{"compound": "amorphous InGaZnO4 (cooled at 3 K/ps)", "system": "O atom (of a hydroxyl; neighbours Zn at 2.04 Å (which has 5 O), Ga at 2.06 Å (5 O), Zn at 2.15 Å (6 O); H at 0.972 Å; 0.97 Å from the defect) at interstitial H (charge -1; as a hydroxyl; nearest metals Zn at 2.5 Å, Zn at 2.6 Å, Ga at 2.7 Å, Zn at 2.8 Å and Ga at 3.2 Å)", "method": "r2SCAN ΔSCF", "remark": "a learned potential made the glass; metals trap two of the electrons, and in HSE06 such forms are almost never as stable as charge +1; includes a lasting rearrangement of the glass; without the cell's charged background, about 0.2 eV higher per unit of positive charge", "ΔEB(O 1s) with respect to the pristine-film O average [eV]": 1.23}